Computed values

Formula & Space group & Case & Method & Remark & Result \\
\hline
murdochite-type Mg$_{6}$MnO$_{8}$ & - & - & B3LYP & - & largest atomic spin magnetic moment 2.907 μB \\
Hg$_{2}$PbSiP$_{4}$ & I$\bar{4}$, #82 & - & PET-OMAD-S+D3(BJ) (machine-learned potential) & without LO-TO splitting & ω$_{max}$(Γ) 454 cm⁻¹ \\
Mg$_{2}$HgZnSeTe$_{3}$ & P1, #1 & - & r2SCAN & - & conduction-band effective mass 0.13 m0 \\
C$_{10}$H$_{6}$Cl$_{2}$N$_{4}$ & P$\bar{1}$, #2 & - & BEEF-vdW & - & V/N 13 Å³ per atom \\
PtAg$_{2}$Sn$_{4}$ & C2/m, #12 & - & rev-vdW-DF2 & - & E$_{form}$ -0.1 eV per atom \\
LaHAt₂ & No. 160 & - & vdW-DF2 & - & V/N 35 Å³ per atom \\
Zr$_{5}$TaGe$_{4}$ & P4/m, #83 & +2% (001) biaxial strain & rVV10 & doubtful: the k-mesh, or the interpolation on it, may be too coarse & near-Fermi-level density of states (DOS, window half-width ≈ 0.2 eV) 0.658 states/eV per atom \\
Si$_{5}$Ge$_{4}$Sn & Imm2, #44 & under an applied pressure of 2 GPa & HSE06 & - & calculated minimum direct energy gap 0.626 eV \\
BeCdGe$_{2}$P$_{4}$ & I$\bar{4}$, #82 & - & GLLB-SC & - & hole effective mass m$_{h}$* harmonically averaged over directions 0.258 m0 \\
Ca$_{2}$UCdO$_{6}$ & Fm$\bar{3}$m, #225 & - & LDA & - & calculated band gap 1.7 eV \\
Al$_{3}$B$_{3}$N$_{3}$P$_{2}$As & P1, #1 & - & PET-OMat-S (machine-learned potential) & - & Voigt–Reuss–Hill shear modulus 75.02 GPa; Young's modulus (Voigt–Reuss–Hill average) 190.1 GPa; Poisson's ratio (Voigt–Reuss–Hill average) 0.267; polycrystalline longitudinal elastic wave velocity v$_{l}$ 8.388 km/s; polycrystalline transverse sound velocity 4.728 km/s; Debye temperature from elastic constants 683.0 K \\
Sc$_{2}$SO$_{5}$ & P1, #1 & under an applied pressure of 5 GPa & LDA & - & calculated band gap 3.1 eV \\
Nb$_{4}$GaC$_{2}$P & P$\bar{6}$m2, #187 & - & MACE-MPA-0 (machine-learned potential) & without LO-TO splitting & ω$_{max}$(Γ) 510 cm⁻¹ \\
PrBr$_{3}$ & Cmcm, #63 & - & r²SCAN+D3(BJ) & - & largest atomic spin magnetic moment 1.874 μB \\
MnPdSeS$_{3}$ & Cm, #8 & - & SCAN+rVV10 & - & net spin moment 0.5 μB/atom \\
Y$_{2}$CuZn$_{4}$Ga$_{3}$ & P$\bar{4}$m2, #115 & - & r2SCAN & - & bulk elastic modulus 91 GPa \\